Calculated properties

Ga2AlN2P [Imm2] by DFT (r2SCAN) => first-shell Ga bond distance (max.) 2.026 Å
In2Ga3P5 [Imm2], -1.6% biaxial strain in the (100) plane by hybrid DFT (HSE06) => first-shell Ga bond distance (max.) 2.401 Å, out-of-plane strain ε⊥ for the (100) orientation 1.006 %
AsGaInSb [Cm, monoclinic], at p = 0.5 GPa by DFT (r2SCAN) => first-shell Ga bond distance (max.) 2.711 Å, relative volume variation -0.903 %
SrGaTaO5 [C2/c], +1.5% uniaxial strain along [010] by hybrid DFT (HSE06) => first-shell Ga bond distance (max.) 1.851 Å, average lateral strain -0.451 %
CeGa [Cmcm, orthorhombic] by DFT (PBEsol) => first-shell Ga bond distance (max.) 2.573 Å
AlAsGaP [Pmm2, orthorhombic], at p = 6 GPa by DFT (PBEsol) => first-shell Ga bond distance (max.) 2.384 Å, relative volume variation -6.431 %
GaMg3Sn4 [Pmmm, orthorhombic], -0.5% (001) biaxial strain by DFT (r2SCAN) => first-shell Ga bond distance (max.) 3.236 Å
Co6FeGa3 [P21/m, monoclinic], uniaxial [100] strain of -3% by DFT (PBEsol) => first-shell Ga bond distance (max.) 2.883 Å, average lateral strain 1.071 %
Al4GaNP4 [Imm2], +2% uniaxial strain along [001] by DFT (r2SCAN) => first-shell Ga bond distance (max.) 2.368 Å, average lateral strain -0.638 %
nickel gallium sulfide [C2/m, monoclinic], -4.5% (001) biaxial strain by rev-vdW-DF2 => first-shell Ga bond distance (max.) 2.299 Å, out-of-plane strain ε⊥ for the (001) orientation 2.589 %
AlAsGa4P4 [Imm2, orthorhombic] by hybrid DFT (HSE06) => first-shell Ga bond distance (max.) 2.428 Å
Ga2ScSe6Y3 [Cm, monoclinic], +1.6% (100) biaxial strain by DFT (r2SCAN) => first-shell Ga bond distance (max.) 3.456 Å, out-of-plane strain ε⊥ for the (100) orientation -0.982 %